DFT results

Task: estimate the r2SCAN result for Rb2Au6SnGe [R3m].
Answer: volume 26.3 Å³/atom

Q: What does HSE06 give for SrMg2Ti2O7 [P1]?
A: The energy relative to the Imm2 order is 33.55 meV/atom.